Simulation summary

We ran HSE06 on wurtzite Al0.67Sc0.33N with Be on 2.08% of the cation sites and O on 2.08% of the anion sites (stress-free, one quasi-random Al31Sc16BeN47O cell) and found that its longitudinal sound speed along c at open circuit is 8.81 km/s.

When B4 Zn0.67Mg0.33O with 2.08% S occupancy of the anion site (zero stress, one Zn32Mg16O47S special quasirandom structure (SQS)) is calculated with HSE06 (remark: not checked against measurements), the longitudinal sound speed along c at open circuit is 6.81 km/s.

When wurtzite ZnO co-doped with Na (8.33% of cation sites) and In (8.33% of cation sites) (zero stress, one Zn40Na4In4O48 special quasirandom structure (SQS)) is calculated with r2SCAN (remark: not checked against measurements), the longitudinal sound speed along c at open circuit is 5.93 km/s.

We ran LDA on wurtzite AlN co-doped with Mg (16.7% of cation sites) and Hf (16.7% of cation sites) ((0001) film, εxx = εyy = 0%, single SQS cell (Al32Mg8Hf8N48)) (remark: not checked against measurements) and found that its longitudinal sound speed along c at open circuit is 7.51 km/s.

We ran PBEsol on wurtzite GaN with Mg on 16.7% of the cation sites and Ti on 16.7% of the cation sites ((0001) film at -2% biaxial strain, one quasi-random Ga32Mg8Ti8N48 cell) (remark: not checked against measurements) and found that its longitudinal sound speed along c at open circuit is 7.83 km/s.

We ran r2SCAN on Lu-substituted wurtzite GaN (8.33% cation-site substitution) ((0001) film, εxx = εyy = +1%, single SQS cell (Ga44Lu4N48)) (remark: not checked against measurements) and found that its longitudinal sound speed along c at open circuit is 7.19 km/s.

We ran LDA on wurtzite AlN with Sc on 41.7% of the cation sites ((0001) film at -1% biaxial strain, one quasi-random Al28Sc20N48 cell) (remark: not checked against measurements) and found that its longitudinal sound speed along c at open circuit is 8.12 km/s.

When wurtzite AlN co-doped with Ca (8.33% of cation sites) and Hf (8.33% of cation sites) ((0001) film, εxx = εyy = -3%, single SQS cell (Al40Ca4Hf4N48)) is calculated with PBEsol (remark: not checked against measurements), the longitudinal sound speed along c at open circuit is 9.16 km/s.

We ran HSE06 on wurtzite AlN with B on 25% of the cation sites, with the dopants filling whole columns along c (stress-free, Al36B12N48 cell) and found that its longitudinal sound speed along c at open circuit is 11.07 km/s.

We ran r2SCAN on wurtzite AlN co-doped with Zn (12.5% of cation sites) and Zr (12.5% of cation sites) (zero stress, one Al36Zn6Zr6N48 special quasirandom structure (SQS)) and found that its longitudinal sound speed along c at open circuit is 8.81 km/s.

We ran r²SCAN+rVV10 on Yb-substituted wurtzite AlN (33.3% cation-site substitution) (zero stress, one Al32Yb16N48 special quasirandom structure (SQS)) and found that its longitudinal sound speed along c at open circuit is 6.67 km/s.

We ran r2SCAN on Y-substituted wurtzite GaN (8.33% cation-site substitution) ((0001) film, εxx = εyy = +1%, single SQS cell (Ga44Y4N48)) (remark: not checked against measurements) and found that its longitudinal sound speed along c at open circuit is 7.46 km/s.

We ran PBEsol on wurtzite AlN co-doped with Sr (8.33% of cation sites) and Hf (8.33% of cation sites) (zero stress, one Al40Sr4Hf4N48 special quasirandom structure (SQS)) and found that its longitudinal sound speed along c at open circuit is 8.33 km/s.

We ran LDA on wurtzite ZnO with Se on 8.33% of the anion sites (stress-free, Zn48O44Se4 cell) (remark: not checked against measurements) and found that its longitudinal sound speed along c at open circuit is 6.39 km/s.

We ran PBEsol on wurtzite GaN co-doped with Ca (16.7% of cation sites) and Si (16.7% of cation sites) (zero stress, one Ga32Ca8Si8N48 special quasirandom structure (SQS)) (remark: not checked against measurements) and found that its longitudinal sound speed along c at open circuit is 7.42 km/s.

We ran LDA on wurtzite Al0.75Sc0.25N co-doped with Zn (8.33% of cation sites) and Ti (8.33% of cation sites) (zero stress, one Al28Sc12Ti4Zn4N48 special quasirandom structure (SQS)) and found that its longitudinal sound speed along c at open circuit is 8.23 km/s.